Relaxed structures from a DFT study of interstitial Ni in GaAl3P4 (P-43m)

They can include metastable forms and reference structures, such as a clean host or a free molecule. Learned potentials proposed many of the starting structures, and made any amorphous part.

A periodic cell (Al18Ga6NiP24, charge +1, atomic moments summing to 0.9 μB), relaxed in r2SCAN:
49
Lattice="-5.4726 -5.4726 5.4726 -5.4726 5.4726 5.4726 -5.4726 0 -10.9453" pbc="T T T"
P -6.876 1.356 -6.869
Al -8.24 -2.758 -5.497
Ga -5.557 -0.024 -5.494
Al -8.24 2.717 -5.498
P -9.598 -4.122 -4.124
P -6.884 -1.395 -4.115
P -9.593 1.349 -4.124
P -4.122 1.346 -4.127
Al -10.97 -2.76 -2.759
Al -8.241 -0.018 -2.752
Al -10.991 2.676 -2.773
Al -2.765 -0.019 -2.702
Al -5.503 2.724 -2.744
P -6.873 -4.111 -1.38
P -9.607 -1.39 -1.396
P -4.133 -1.404 -1.371
P -12.342 1.342 -1.377
P -6.851 1.336 -1.393
P -9.608 4.086 -1.391
Ni -8.181 5.397 -0.054
Al -8.236 -2.703 -0.007
Ga -10.961 -0.021 -0.027
Ga -5.492 -0.025 -0.006
Al -8.229 2.667 -0.025
P -12.324 -1.401 1.335
P -4.124 1.346 1.349
P -6.854 -1.385 1.367
P -9.605 1.345 1.361
P -6.863 4.085 1.371
Al -5.494 -2.758 2.731
Al -13.703 -0.039 2.668
Al -8.227 -0.019 2.721
Al -2.763 -0.026 2.721
Al -10.96 2.737 2.701
Al -5.481 2.667 2.751
P -6.862 -4.121 4.098
P -9.589 -1.4 4.078
P -4.128 -1.387 4.087
P -6.874 1.339 4.101
P -4.136 4.085 4.076
Al -8.226 -2.756 5.465
Ga -10.908 -0.037 5.466
Ga -5.492 -0.028 5.459
Al -8.224 2.715 5.468
Ga -5.492 5.449 5.457
P -6.862 -1.388 6.827
P -9.594 1.354 6.836
P -6.856 4.088 6.832
Al -8.227 -0.026 8.191

A periodic cell (Al18Ga6NiP24, charge +1, atomic moments summing to 0.8 μB), relaxed in r2SCAN with forces of up to 0.19 eV/Å left:
49
Lattice="-5.4726 -5.4726 5.4726 -5.4726 5.4726 5.4726 -5.4726 0 -10.9453" pbc="T T T"
P -6.824 -1.359 -9.545
Ni -5.205 0.353 -7.805
P -9.572 -1.394 -6.791
P -6.892 1.369 -6.825
Ga -10.937 -0.001 -5.451
Al -8.16 -2.728 -5.446
Ga -5.404 -0.01 -5.352
Al -8.207 2.776 -5.409
P -9.592 -4.114 -4.092
P -12.309 -1.364 -4.073
P -6.829 -1.364 -4.059
P -9.56 1.363 -4.088
Al -10.897 -2.655 -2.703
Al -13.673 0.007 -2.71
Al -8.193 0.025 -2.703
Al -2.713 0.005 -2.701
Al -10.944 2.71 -2.723
P -15.025 -1.375 -1.351
P -9.561 4.078 -1.357
P -6.803 -4.088 -1.335
P -4.079 -1.357 -1.338
P -9.536 -1.343 -1.32
P -12.3 1.36 -1.336
P -6.816 1.382 -1.349
Al -8.175 -2.73 0.027
Ga -10.912 0.023 0.032
Ga -5.46 0.001 0.021
Al -8.135 2.745 0.052
P -9.537 -4.075 1.417
P -12.275 -1.356 1.396
P -6.821 -1.358 1.396
P -9.55 1.397 1.388
P -4.104 1.37 1.391
P -6.805 4.134 1.402
Al -2.77 -0.021 2.749
Al -10.917 -2.716 2.781
Al -5.464 -2.735 2.758
Al -13.603 0.017 2.772
Al -8.185 0.011 2.758
Al -10.905 2.749 2.771
Al -5.46 2.734 2.764
P -6.835 -4.087 4.126
P -9.545 -1.355 4.137
P -6.825 1.374 4.132
Al -8.199 -2.739 5.507
Ga -10.903 0.012 5.502
Al -8.196 2.735 5.497
Ga -5.478 5.465 5.452
P -9.555 1.382 6.877

A periodic cell (Al18Ga6NiP24), relaxed in r2SCAN:
49
Lattice="-5.4726 -5.4726 5.4726 -5.4726 5.4726 5.4726 -5.4726 0 -10.9453" pbc="T T T"
Al -8.196 -0.003 -8.214
P -9.559 -1.381 -6.854
P -6.832 1.367 -6.847
Al -8.197 -2.751 -5.476
Ga -10.92 -0.008 -5.481
Ga -5.457 -0.006 -5.489
Al -8.198 2.746 -5.482
P -9.579 -4.1 -4.1
P -12.3 -1.371 -4.115
P -6.819 -1.381 -4.121
P -9.558 1.37 -4.113
P -12.303 4.093 -4.106
Al -8.187 -0.007 -2.76
Al -10.949 -2.736 -2.739
Al -2.722 -0.007 -2.748
Al -10.928 2.729 -2.75
Al -5.454 2.72 -2.744
P -9.548 -1.383 -1.396
P -4.084 -1.376 -1.377
P -12.289 1.348 -1.376
P -6.831 1.36 -1.38
P -9.561 4.098 -1.388
Al -8.188 -2.747 -0.017
Ni -13.741 -0.04 0.022
Ga -10.887 -0.006 -0.014
Ga -5.458 -0.009 -0.013
Al -8.191 2.739 -0.018
P -9.559 -4.111 1.353
P -12.276 -1.37 1.352
P -6.829 -1.375 1.356
P -9.55 1.374 1.362
P -4.088 1.36 1.356
P -6.826 4.104 1.352
Al -5.459 -2.74 2.725
Al -13.665 -0.007 2.714
Al -8.194 -0.008 2.727
Al -10.928 2.733 2.726
Al -5.478 2.713 2.712
P -6.831 -4.104 4.091
P -9.563 -1.375 4.091
P -12.297 1.361 4.083
P -6.828 1.354 4.1
P -4.112 4.084 4.073
Al -8.195 -2.739 5.464
Ga -10.927 -0.001 5.46
Al -8.193 2.727 5.466
Ga -5.482 5.463 5.461
P -9.562 1.365 6.837
Al -8.201 -0.012 8.201

A periodic cell (Al18Ga6NiP24), relaxed in r2SCAN:
49
Lattice="-5.4726 -5.4726 5.4726 -5.4726 5.4726 5.4726 -5.4726 0 -10.9453" pbc="T T T"
P -6.866 1.346 -6.852
Al -8.238 -2.745 -5.497
Ga -5.508 -0.025 -5.481
Al -8.241 2.709 -5.487
P -9.631 -4.111 -4.141
P -6.877 -1.389 -4.112
P -9.609 1.344 -4.115
P -4.144 1.359 -4.116
Al -2.776 -0.01 -2.755
Al -5.504 -2.752 -2.747
Al -10.987 -2.749 -2.746
Al -8.241 -0.018 -2.748
Al -10.979 2.711 -2.746
Al -5.514 2.723 -2.745
P -6.877 -4.116 -1.384
P -9.607 -1.388 -1.386
P -4.133 -1.384 -1.38
P -12.346 1.347 -1.379
P -6.876 1.351 -1.378
P -9.611 4.09 -1.388
Al -8.245 -2.751 -0.012
Ga -10.981 -0.025 -0.015
Ga -5.508 -0.023 -0.01
Al -8.245 2.722 -0.014
P -4.136 1.354 1.344
P -12.356 -1.386 1.354
P -6.88 -1.383 1.362
P -9.615 1.353 1.352
P -6.876 4.088 1.358
Al -5.509 -2.739 2.726
Al -13.72 -0.006 2.716
Al -8.245 -0.018 2.719
Al -2.762 0.011 2.704
Al -5.505 2.713 2.717
P -6.864 -4.132 4.097
P -9.613 -1.382 4.088
P -4.096 -1.376 4.058
P -6.879 1.35 4.085
P -4.123 4.072 4.077
Ni -5.6 -2.541 5.347
Al -8.245 -2.745 5.453
Ga -10.984 -0.019 5.459
Ga -5.51 -0.005 5.453
Al -8.246 2.716 5.462
Ga -5.506 5.408 5.454
P -9.626 1.357 6.827
P -6.882 4.076 6.839
P -6.907 -1.386 6.864
Al -8.257 0.01 8.198

A periodic cell (Al18Ga6NiP24, charge -1, atomic moments summing to 0.3 μB), relaxed in r2SCAN with forces of up to 0.12 eV/Å left:
49
Lattice="-5.4726 -5.4726 5.4726 -5.4726 5.4726 5.4726 -5.4726 0 -10.9453" pbc="T T T"
Al -8.179 -0.004 -8.235
P -9.553 -1.365 -6.856
P -6.811 1.36 -6.875
Al -8.206 -2.782 -5.505
Ga -5.454 -0.023 -5.498
Ga -10.905 0.058 -5.507
Al -8.182 2.717 -5.505
P -9.531 -4.152 -4.095
P -6.828 -1.391 -4.135
P -4.077 1.34 -4.132
P -9.531 1.372 -4.105
Al -10.912 -2.758 -2.783
Al -2.733 -0.067 -2.787
Al -13.643 -0.012 -2.77
Al -8.171 -0.029 -2.753
Al -10.93 2.717 -2.756
P -15.007 -1.385 -1.405
P -9.547 -1.391 -1.398
P -4.091 -1.403 -1.39
P -12.29 1.342 -1.392
P -6.809 1.343 -1.389
P -9.557 4.074 -1.381
Al -8.18 -2.751 -0.021
Ga -10.915 -0.032 -0.026
Ga -5.448 -0.032 -0.017
Al -8.182 2.714 -0.023
P -12.275 -1.403 1.345
P -9.554 1.344 1.344
P -4.069 1.35 1.341
P -6.806 4.07 1.336
P -6.812 -1.396 1.36
Al -10.907 -2.756 2.72
Al -5.441 -2.771 2.731
Al -13.635 -0.063 2.732
Al -8.189 -0.028 2.707
Al -10.933 2.721 2.705
Al -5.43 2.715 2.712
P -6.85 -4.157 4.048
P -9.539 -1.392 4.085
P -12.289 1.34 4.081
P -6.833 1.372 4.062
Ni -5.353 -2.939 5.332
Al -8.158 -2.771 5.443
Ga -10.916 -0.027 5.447
Ga -5.457 5.436 5.437
Al -8.188 2.715 5.46
P -6.789 -1.381 6.787
P -9.55 1.349 6.824
P -6.825 4.085 6.825

A periodic cell (Al18Ga6NiP24, charge -1, atomic moments summing to 0.3 μB), relaxed in r2SCAN with forces of up to 0.14 eV/Å left:
49
Lattice="-5.4726 -5.4726 5.4726 -5.4726 5.4726 5.4726 -5.4726 0 -10.9453" pbc="T T T"
P -6.858 1.343 -6.847
Al -8.257 -2.766 -5.491
Ga -5.51 -0.054 -5.48
Al -8.241 2.699 -5.494
P -9.624 -4.136 -4.124
P -6.885 -1.404 -4.108
P -9.605 1.343 -4.106
P -4.145 1.339 -4.119
Al -10.994 -2.758 -2.763
Al -2.781 -0.018 -2.753
Al -8.238 -0.035 -2.739
Al -10.992 2.696 -2.741
Al -5.505 2.716 -2.744
P -9.61 -1.404 -1.388
P -4.138 -1.395 -1.38
P -12.346 1.339 -1.362
P -6.875 1.34 -1.379
P -9.611 4.065 -1.377
Al -8.246 -2.756 -0.01
Ga -10.982 -0.055 -0.009
Ga -5.513 -0.038 -0.011
Al -8.242 2.715 -0.004
P -4.146 1.346 1.349
P -12.354 -1.407 1.362
P -6.889 -1.391 1.363
P -9.616 1.335 1.353
P -6.881 4.082 1.364
Al -5.51 -2.751 2.728
Al -13.716 -0.043 2.734
Al -8.254 -0.027 2.725
Al -2.762 0.02 2.713
Al -10.979 2.713 2.726
Al -5.501 2.71 2.724
P -6.869 -4.136 4.107
P -9.613 -1.389 4.097
P -4.094 -1.385 4.064
P -12.355 1.341 4.09
P -6.894 1.366 4.083
P -4.119 4.068 4.079
Ni -5.719 -2.439 5.282
Al -8.25 -2.754 5.47
Ga -10.992 -0.031 5.457
Ga -5.519 0.024 5.451
Al -8.253 2.708 5.474
Ga -5.504 5.401 5.473
P -9.636 1.354 6.83
P -6.915 -1.372 6.88
P -6.891 4.064 6.854
Al -8.268 0.025 8.213

A periodic cell (Al36Ga12NiP48, charge +2, atomic moments summing to 1.5 μB), relaxed in r2SCAN with forces of up to 0.14 eV/Å left:
97
Lattice="5.4726 10.9453 5.4726 5.4726 5.4726 -10.9453 -5.4726 10.9453 -5.4726" pbc="T T T"
P 1.37 17.792 -15.035
Al 2.72 16.345 -13.694
P 4.098 12.311 -12.316
P 1.36 15.036 -12.3
P 4.096 17.793 -12.319
P 4.116 23.271 -12.3
Ga 5.465 10.948 -10.949
Al 2.74 13.67 -10.942
Ga -0.007 16.414 -10.944
Al 2.721 19.169 -10.871
Ga 5.48 21.893 -10.935
P 4.092 9.586 -9.584
P 1.367 12.315 -9.576
P -1.372 15.047 -9.581
P 4.097 15.054 -9.577
P 1.361 17.77 -9.564
P 4.118 20.526 -9.564
P 6.846 23.258 -9.569
Al 5.395 8.212 -8.199
Al 2.718 10.941 -8.208
Al -0.004 13.681 -8.221
Al 5.479 13.697 -8.209
Al 2.743 16.42 -8.196
Al 8.209 16.409 -8.207
Al 0.01 19.16 -8.201
Al 5.478 19.15 -8.194
Al 2.737 21.886 -8.198
Al 5.472 24.617 -8.211
P 6.855 9.558 -6.851
P -1.365 12.307 -6.851
P 4.098 12.323 -6.862
P 9.562 17.808 -6.853
P 4.086 6.832 -6.831
P 1.362 9.574 -6.841
P 1.366 15.034 -6.837
P 6.842 15.052 -6.837
P 4.103 17.786 -6.837
P 1.369 20.52 -6.836
P 6.837 20.525 -6.838
P 4.098 23.262 -6.843
Al 2.72 8.209 -5.471
Ga -0.002 10.941 -5.476
Al -2.73 13.689 -5.538
Al 2.745 13.686 -5.462
Al 8.213 13.697 -5.472
Ga 5.474 16.421 -5.469
Ga 0.049 16.484 -5.531
Al 2.74 19.156 -5.474
Al 8.19 19.156 -5.469
Ga 5.469 21.894 -5.475
Ga 5.421 11.008 -5.434
P 1.366 6.84 -4.102
P -1.359 9.563 -4.11
P 4.112 9.562 -4.11
P 1.38 12.298 -4.111
P 6.859 12.315 -4.106
P -1.367 15.045 -4.094
P 4.109 15.048 -4.103
P 9.583 15.063 -4.092
P 1.369 17.789 -4.085
P 6.836 17.79 -4.1
P 4.101 20.521 -4.107
Al 2.735 5.469 -2.75
Ni -2.7 13.639 -2.755
Al 0.076 13.7 -2.752
Al 2.735 21.892 -2.752
Al -0.001 8.197 -2.73
Al 2.752 10.948 -2.732
Al 5.47 13.682 -2.733
Al 2.747 16.413 -2.733
Al 8.19 16.417 -2.735
Al -0.002 19.168 -2.733
Al 5.466 19.156 -2.739
P 1.359 4.114 -1.375
P 4.085 6.85 -1.374
P 1.371 9.579 -1.379
P 4.108 12.313 -1.368
P 6.835 15.047 -1.371
P 1.382 15.054 -1.35
P 4.101 17.79 -1.373
P 1.38 20.532 -1.364
Al 2.737 8.223 0.007
Ga 0.045 10.923 0.041
Ga 5.476 10.948 0.003
Al 2.752 13.678 0.008
Al 8.205 13.683 -0.006
Ga 5.468 16.421 -0.003
Al 2.732 19.142 0.002
P 1.361 6.848 1.362
P 4.107 9.58 1.37
P 1.377 12.32 1.378
P 6.843 12.318 1.366
P 4.108 15.052 1.367
Al 2.74 5.541 2.74
Al 5.474 13.683 2.723
Al 2.736 16.407 2.737
Ga 5.411 10.919 5.408

A periodic cell (Al36Ga12NiP48), relaxed in r2SCAN:
97
Lattice="5.4726 10.9453 5.4726 5.4726 5.4726 -10.9453 -5.4726 10.9453 -5.4726" pbc="T T T"
Al 0.006 13.683 -13.677
P 1.367 15.058 -12.312
Al 2.738 8.213 -10.94
Ga 0 10.947 -10.946
Al -2.736 13.68 -10.945
Al 2.733 13.684 -10.949
Ga -0.005 16.414 -10.941
Al 2.737 19.149 -10.947
P 4.114 9.578 -9.579
P 1.371 12.316 -9.576
P -1.371 15.045 -9.573
P 4.101 15.044 -9.573
P 1.367 17.784 -9.581
P 4.105 20.522 -9.586
Al 2.739 5.472 -8.207
Al 0.001 8.207 -8.209
Al 5.473 8.206 -8.207
Al -2.733 10.945 -8.207
Al 2.738 10.938 -8.215
Al -0.002 13.677 -8.208
Al 5.477 13.678 -8.21
Al 2.735 16.419 -8.211
Al 0.004 19.151 -8.211
Al 5.47 19.158 -8.21
Al 2.742 21.882 -8.209
P 4.099 12.316 -6.85
P 4.106 6.84 -6.841
P 1.374 9.572 -6.846
P 6.837 9.583 -6.838
P -1.368 12.312 -6.839
P 1.371 15.044 -6.844
P 6.842 15.048 -6.841
P 4.101 17.79 -6.846
P 1.369 20.521 -6.842
P 6.841 20.521 -6.841
P 4.102 23.262 -6.846
Ga 0 5.474 -5.474
Al -2.731 8.211 -5.467
Al 2.738 8.204 -5.475
Ga 0.005 10.94 -5.478
Ga 5.461 10.959 -5.459
Al -2.733 13.68 -5.472
Al 2.734 13.678 -5.468
Al 8.213 13.679 -5.475
Ga 0.017 16.433 -5.488
Ga 5.473 16.42 -5.473
Al 2.738 19.155 -5.472
P 1.37 6.842 -4.102
P -1.368 9.587 -4.105
P 4.102 9.572 -4.104
P -4.111 12.312 -4.111
P 1.364 12.311 -4.106
P 6.851 12.315 -4.099
P 4.105 15.048 -4.105
P 9.576 15.046 -4.1
P -1.361 15.06 -4.114
P 1.374 17.789 -4.095
P 6.845 17.787 -4.102
P 4.105 20.522 -4.104
Al 0.006 2.74 -2.736
Al 2.732 5.465 -2.735
Al -0.003 8.211 -2.742
Al -2.735 10.948 -2.734
Al 2.735 10.947 -2.739
Ni -2.706 13.663 -2.732
Al -0.003 13.678 -2.738
Al 5.474 13.681 -2.737
Al -2.734 16.416 -2.737
Al 2.736 16.409 -2.732
Al -0.002 19.151 -2.733
P 1.367 4.105 -1.361
P -1.376 6.849 -1.377
P 4.096 6.843 -1.374
P 1.375 9.57 -1.375
P -1.356 12.305 -1.356
P 4.101 12.317 -1.373
P 1.36 15.049 -1.368
P 6.843 15.049 -1.37
P -1.369 17.783 -1.368
P 4.099 17.789 -1.372
P 1.375 20.518 -1.37
Ga -0.005 5.479 -0.006
Al 2.736 8.205 0.005
Ga 0.023 10.924 0.02
Ga 5.473 10.947 0
Al 2.735 13.685 -0.004
Ga 0.005 16.423 0.005
P 1.369 6.836 1.369
P 4.106 9.575 1.368
P 1.376 12.321 1.375
P 6.844 12.315 1.371
P 4.105 15.048 1.367
P 1.375 17.792 1.374
Al 2.739 10.94 2.737
Al 2.737 16.413 2.736
P 4.099 12.324 4.098
Ga 5.458 10.932 5.456

A periodic cell (Al36Ga12NiP48, charge +1, atomic moments summing to 0.8 μB), relaxed in r2SCAN:
97
Lattice="5.4726 10.9453 5.4726 5.4726 5.4726 -10.9453 -5.4726 10.9453 -5.4726" pbc="T T T"
P 1.353 17.776 -15.036
P 1.363 15.041 -12.31
P 4.086 17.776 -12.295
P 4.106 23.269 -12.306
Ga 5.466 10.951 -10.949
Al 2.732 13.672 -10.945
Ga 0 16.419 -10.947
Al 2.737 19.16 -10.896
Ga 5.473 21.89 -10.942
P 4.099 9.584 -9.586
P 1.366 12.312 -9.573
P 6.835 12.317 -9.577
P 4.103 15.041 -9.58
P -1.371 15.052 -9.583
P 1.362 17.781 -9.565
P 4.112 20.527 -9.568
Al 5.429 8.213 -8.212
Al 2.729 10.939 -8.211
Al -0.01 13.678 -8.22
Al 5.475 13.683 -8.2
Al 2.744 16.417 -8.211
Al 5.47 19.15 -8.2
Al 2.737 21.885 -8.199
Al 5.474 24.618 -8.21
P 1.371 15.033 -6.851
P 4.094 6.839 -6.839
P 1.364 9.576 -6.843
P 6.849 9.562 -6.847
P -1.373 12.307 -6.847
P 4.093 12.316 -6.849
P 6.841 15.052 -6.841
P 4.096 17.785 -6.84
P 1.367 20.517 -6.837
P 6.839 20.519 -6.843
P 4.101 23.26 -6.844
Ga 0.001 5.472 -5.474
Al 2.731 8.21 -5.474
Ga 0.001 10.943 -5.475
Ga 5.463 10.981 -5.455
Al -2.728 13.687 -5.511
Al 2.739 13.68 -5.463
Al 8.206 13.688 -5.471
Ga 5.471 16.418 -5.47
Ga 0.054 16.468 -5.532
Al 2.742 19.158 -5.471
Al 8.201 19.153 -5.472
Ga 5.472 21.889 -5.476
P 1.372 6.841 -4.104
P -1.36 9.567 -4.115
P 4.107 9.578 -4.113
P 1.372 12.304 -4.101
P 6.853 12.318 -4.093
P 4.106 15.044 -4.104
P -1.361 15.068 -4.11
P 9.583 15.051 -4.103
P 1.377 17.781 -4.092
P 6.841 17.787 -4.105
P 4.107 20.523 -4.101
Ni -2.663 13.613 -2.81
Al 2.73 5.462 -2.745
Al 0.001 8.198 -2.737
Al 5.476 8.218 -2.738
Al -2.732 10.89 -2.746
Al 2.745 10.941 -2.73
Al 0.038 13.688 -2.746
Al 5.477 13.686 -2.731
Al 2.744 16.402 -2.732
Al 8.206 16.417 -2.742
Al 5.471 19.149 -2.737
Al -0.004 19.152 -2.742
Al 2.73 21.884 -2.746
P 1.359 4.103 -1.366
P -1.377 6.842 -1.376
P 4.089 6.844 -1.381
P 1.377 9.563 -1.373
P 4.107 12.315 -1.374
P 1.368 15.043 -1.359
P 6.847 15.054 -1.369
P 4.1 17.784 -1.372
P 1.372 20.511 -1.376
Al 2.742 8.208 0.01
Ga 0.046 10.915 0.031
Ga 5.474 10.945 -0.001
Al 2.747 13.676 0.002
Al 8.208 13.679 -0.004
Al 2.735 19.143 -0.002
P 4.105 9.578 1.368
P 1.376 12.321 1.377
P 6.842 12.315 1.367
P 4.106 15.049 1.364
P 1.369 17.784 1.368
Al 2.743 5.516 2.736
Al 2.737 10.938 2.738
Al 5.472 13.68 2.725
Al 2.734 16.409 2.733
P 4.096 12.326 4.094
Ga 5.445 10.918 5.426

A periodic cell (Al18Ga6NiP24, charge +2, atomic moments summing to 1.5 μB), relaxed in r2SCAN with forces of up to 0.23 eV/Å left:
49
Lattice="-5.4726 -5.4726 5.4726 -5.4726 5.4726 5.4726 -5.4726 0 -10.9453" pbc="T T T"
Al -8.212 0.015 -8.184
P -9.577 -1.354 -6.826
P -6.848 1.387 -6.822
Ga -10.943 -5.456 -5.466
Ga -10.945 0.004 -5.466
Al -8.213 2.744 -5.469
Al -8.268 -2.696 -5.41
Ga -5.5 0.077 -5.414
P -9.587 -4.116 -4.057
P -12.286 -1.368 -4.092
P -6.84 -1.357 -4.068
P -9.565 1.369 -4.097
Al -10.938 2.758 -2.83
Al -10.95 -2.735 -2.709
Al -8.21 0.029 -2.701
Al -2.733 0.011 -2.697
Al -5.498 -2.702 -2.647
P -9.55 -1.376 -1.354
P -6.845 -4.118 -1.318
P -4.094 -1.355 -1.335
P -15.034 -1.344 -1.342
P -12.353 1.41 -1.33
P -6.816 1.365 -1.345
P -9.601 4.131 -1.304
Ni -10.627 2.375 -0.305
Al -8.196 -2.737 0.041
Ga -10.925 -0.123 0.033
Ga -5.441 0.012 0.04
Al -8.08 2.753 0.033
P -9.559 -4.088 1.409
P -12.319 -1.398 1.412
P -6.815 -1.368 1.376
P -1.382 -1.337 1.374
P -9.576 1.406 1.435
P -4.089 1.389 1.395
P -6.814 4.142 1.417
Al -13.634 0.024 2.731
Al -10.914 -2.733 2.781
Al -5.465 -2.734 2.766
Al -8.131 -0.038 2.781
Al -5.448 2.748 2.762
P -6.836 -4.091 4.126
P -9.558 -1.349 4.123
P -6.829 1.395 4.123
Al -8.196 -2.731 5.492
Ga -10.909 0.007 5.502
Al -8.207 2.742 5.491
P -9.556 1.387 6.873
Al -8.212 -0.041 8.176

A periodic cell (Al36Ga12NiP48), relaxed in r2SCAN with forces of up to 0.14 eV/Å left:
97
Lattice="5.4726 10.9453 5.4726 5.4726 5.4726 -10.9453 -5.4726 10.9453 -5.4726" pbc="T T T"
Al 0.002 13.688 -13.68
Al 2.73 16.416 -13.679
P 1.365 15.053 -12.307
P 4.094 17.792 -12.316
P 4.097 23.264 -12.313
Al 2.736 13.681 -10.954
Ga 5.472 5.477 -10.943
Al 2.74 8.211 -10.938
Ga -0.007 16.426 -10.947
Al 2.734 19.153 -10.937
Ga 5.471 21.895 -10.942
P 4.105 9.586 -9.578
P 1.372 12.324 -9.572
P 6.837 12.314 -9.576
P 4.099 15.048 -9.581
P -1.362 15.05 -9.579
P 1.368 17.782 -9.575
P 6.846 17.793 -9.56
P 4.103 20.524 -9.574
P 6.842 23.263 -9.571
Al 2.735 5.471 -8.205
Al 0.004 8.211 -8.2
Al 5.47 8.214 -8.211
Al -2.738 10.945 -8.204
Al 2.743 10.948 -8.201
Al 8.201 10.948 -8.203
Al 0.001 13.691 -8.194
Al 5.469 13.677 -8.205
Al 2.728 16.413 -8.198
Al 8.207 16.412 -8.2
Al 0.004 19.149 -8.204
Al 5.467 19.157 -8.2
Al 2.738 21.887 -8.201
Ni 2.724 13.722 -8.038
P 4.097 6.851 -6.847
P 1.366 9.589 -6.839
P 6.84 9.575 -6.838
P -1.368 12.313 -6.843
P 4.12 12.302 -6.828
P 1.336 15.081 -6.817
P 6.829 15.051 -6.839
P 4.103 17.782 -6.84
P 9.572 17.791 -6.842
P 1.366 20.522 -6.836
P 6.845 20.523 -6.836
P 4.099 23.273 -6.843
Al 2.733 2.743 -5.466
Ga -0.003 5.477 -5.471
Al -2.737 8.21 -5.468
Al 2.732 8.214 -5.475
Ga -0.007 10.944 -5.467
Al -2.734 13.681 -5.476
Al 2.728 13.684 -5.471
Al 8.205 13.688 -5.472
Ga 5.475 16.424 -5.465
Al 2.739 19.154 -5.473
Ga 5.459 21.886 -5.476
Ga 5.49 10.929 -5.439
Ga -0.026 16.449 -5.436
P 1.372 6.845 -4.102
P -1.374 9.576 -4.096
P 4.096 9.57 -4.091
P -4.102 12.32 -4.102
P 1.366 12.311 -4.106
P 6.849 12.325 -4.089
P -1.377 15.047 -4.094
P 4.103 15.05 -4.111
P 9.575 15.051 -4.104
P 1.378 17.797 -4.088
P 6.846 17.793 -4.095
P 4.102 20.519 -4.094
Al -0.001 2.738 -2.733
Al -2.736 5.471 -2.735
Al 2.738 5.468 -2.739
Al -0.002 8.207 -2.735
Al 2.729 10.947 -2.732
Al 0.004 13.679 -2.736
Al 5.466 13.688 -2.733
Al 2.739 16.409 -2.733
Al -0.003 19.159 -2.728
P 1.372 4.104 -1.37
P -1.37 6.841 -1.37
P 4.093 6.848 -1.371
P 1.361 9.577 -1.363
P 4.099 12.317 -1.37
P 1.365 15.05 -1.365
P 6.838 15.052 -1.366
P 4.098 17.79 -1.371
P 1.367 20.523 -1.364
Ga 0.002 5.473 -0.003
Al 2.729 8.211 0.008
Ga 5.47 10.949 0.004
Ga 0.007 10.964 0
Al 2.734 13.682 0.003
P 4.102 9.578 1.372
P 6.842 12.317 1.374
P 4.102 15.05 1.37

A periodic cell (Al18Ga6NiP24), relaxed in r2SCAN:
49
Lattice="-5.4726 -5.4726 5.4726 -5.4726 5.4726 5.4726 -5.4726 0 -10.9453" pbc="T T T"
P -6.845 -1.373 -9.561
Al -8.209 0.002 -8.198
P -9.569 -1.369 -6.827
P -6.837 1.376 -6.843
Al -8.19 -2.736 -5.464
Ga -10.94 0 -5.465
Ga -5.473 0.007 -5.47
Al -8.194 2.74 -5.461
P -9.598 -4.107 -4.11
P -12.304 -1.369 -4.09
P -6.833 -1.363 -4.096
P -9.567 1.371 -4.104
Al -10.931 -2.723 -2.717
Al -5.463 -2.722 -2.728
Al -13.67 0.017 -2.738
Al -8.197 0.01 -2.734
Al -2.733 0.004 -2.739
Al -10.905 2.761 -2.74
P -6.837 -4.089 -1.371
P -9.566 -1.353 -1.362
P -4.091 -1.36 -1.36
P -12.293 1.397 -1.407
P -6.83 1.379 -1.362
P -9.56 4.122 -1.362
P -15.032 -1.334 -1.341
Al -8.202 -2.726 0.003
Ga -10.921 0.021 0.016
Ga -5.465 0.007 0.008
Ga -0.044 0.012 0.005
Al -8.194 2.751 0.004
Ni -13.439 0.167 0.172
P -9.568 -4.1 1.366
P -12.29 -1.402 1.397
P -6.837 -1.358 1.376
P -9.562 1.39 1.377
P -4.096 1.378 1.377
P -6.825 4.112 1.378
Al -5.466 -2.723 2.743
Al -13.664 0.012 2.737
Al -8.198 0.015 2.742
Al -10.906 -2.737 2.761
Al -5.456 2.747 2.751
P -6.852 -4.086 4.095
P -9.562 -1.348 4.12
P -6.831 1.38 4.115
Al -8.201 -2.726 5.485
Ga -10.947 0.017 5.474
Al -8.206 2.736 5.484
P -9.58 1.376 6.85

A periodic cell (Al18Ga6NiP24, charge +1, atomic moments summing to 0.8 μB), relaxed in r2SCAN with forces of up to 0.14 eV/Å left:
49
Lattice="-5.4726 -5.4726 5.4726 -5.4726 5.4726 5.4726 -5.4726 0 -10.9453" pbc="T T T"
Ga -5.478 0.004 -10.938
P -6.835 -1.359 -9.561
Al -8.213 -0.002 -8.2
P -6.863 1.389 -6.843
Al -8.215 -2.718 -5.476
Ga -10.948 0.009 -5.461
Ga -5.49 0.027 -5.488
Al -8.223 2.753 -5.466
P -9.601 -4.063 -4.11
P -6.857 -1.338 -4.114
P -9.584 1.385 -4.1
P -4.131 1.389 -4.096
Al -5.507 -2.722 -2.787
Al -2.737 0.024 -2.775
Al -10.979 -2.716 -2.738
Al -13.686 0.012 -2.726
Al -8.229 0.007 -2.738
Al -10.936 2.752 -2.726
P -9.615 -1.34 -1.375
P -12.324 1.397 -1.372
P -6.878 1.4 -1.39
P -9.575 4.139 -1.36
P -4.071 -1.36 -1.341
Ni -5.811 -2.366 -0.282
Al -8.292 -2.726 -0.028
Ga -10.979 0.027 -0.003
Ga -5.478 0.117 -0.025
Al -8.221 2.76 -0.001
P -12.328 -1.337 1.374
P -6.827 -1.348 1.418
P -9.59 1.388 1.359
P -4.101 1.385 1.39
P -6.85 4.093 1.384
Al -10.971 -2.709 2.735
Al -13.726 0.028 2.702
Al -5.47 -2.745 2.783
Al -8.26 0.03 2.751
Al -5.478 2.743 2.76
P -6.869 -4.117 4.116
P -9.58 -1.379 4.102
P -4.113 -1.355 4.113
P -12.309 1.356 4.134
P -6.846 1.359 4.1
Al -8.21 -2.728 5.48
Ga -10.938 -0.042 5.493
Al -8.174 2.732 5.502
P -6.858 -1.349 6.837
P -9.593 1.383 6.844
P -9.584 -1.353 9.584
